Simulation summary

hybrid DFT (HSE06) gives Ac2NpPuN6 (P21/c) a calculated smallest direct gap of 1.96 eV.

hybrid DFT (HSE06) gives Ba2CoReO6 (Fm-3m) a calculated smallest direct gap of 1.24 eV.

hybrid DFT (HSE06) predicts that SrAgScF6 (No. 163) has a calculated smallest direct gap of 5.25 eV and a bandgap calculated with spin–orbit coupling (SOC) of 5.16 eV.

hybrid DFT (HSE06) predicts that Ba3CdTa2O9 (P-3m1) has a calculated smallest direct gap of 5.28 eV, a bandgap calculated with spin–orbit coupling (SOC) of 4.99 eV and a calculated minimum vertical band gap in the presence of SOC of 5.12 eV.

hybrid DFT (HSE06) gives PaO2I (No. 63) a calculated smallest direct gap of 2.80 eV, a bandgap calculated with spin–orbit coupling (SOC) of 2.54 eV and a calculated minimum vertical band gap in the presence of SOC of 2.58 eV.

r²SCAN+rVV10 predicts that Na4PbGe2Se6 (C2) has a calculated smallest direct gap of 1.80 eV and a bandgap calculated with spin–orbit coupling (SOC) of 1.67 eV.

r²SCAN+rVV10 predicts that C13H15N3O5 (P-1) has a calculated smallest direct gap of 2.57 eV.

hybrid DFT (HSE06) predicts that LaBr2F (No. 194) has a calculated smallest direct gap of 4.94 eV, a bandgap calculated with spin–orbit coupling (SOC) of 4.82 eV and a calculated minimum vertical band gap in the presence of SOC of 4.82 eV.

hybrid DFT (HSE06) predicts that KLaI4 (No. 10) has a calculated smallest direct gap of 3.38 eV, a bandgap calculated with spin–orbit coupling (SOC) of 3.12 eV and a calculated minimum vertical band gap in the presence of SOC of 3.12 eV.

hybrid DFT (HSE06) predicts that FrTlCl2 (No. 166) has a calculated smallest direct gap of 4.52 eV, a bandgap calculated with spin–orbit coupling (SOC) of 4.02 eV and a calculated minimum vertical band gap in the presence of SOC of 4.33 eV.

hybrid DFT (HSE06) predicts that Rb2MoSe4 (No. 62) has a calculated smallest direct gap of 1.57 eV and a bandgap calculated with spin–orbit coupling (SOC) of 1.55 eV.

r²SCAN+rVV10 predicts that C6H4N2O (No. 14) has a calculated smallest direct gap of 2.69 eV.

hybrid DFT (HSE06) predicts that SrTiSi2O7 (Cmcm) has a calculated smallest direct gap of 5.82 eV and a bandgap calculated with spin–orbit coupling (SOC) of 5.75 eV.

hybrid DFT (HSE06) predicts that VPO4 (No. 186) has a calculated smallest direct gap of 3.69 eV.

hybrid DFT (HSE06) gives Y3WO7 (No. 20) a calculated smallest direct gap of 1.38 eV.

r²SCAN+U predicts that CsGaCrF6 (No. 74) has a calculated smallest direct gap of 1.21 eV.